First-principles data

| crystal | symmetry | method | theoretical density [g/cm3] | energy above the convex hull of competing phases [meV atom⁻¹] | cohesive energy per atom [eV atom⁻¹] |
|---|---|---|---|---|---|
| SnMoO₄ | C2/c, no. 15 | DFT (r2SCAN) | 5.09 | 136 | 5.23 |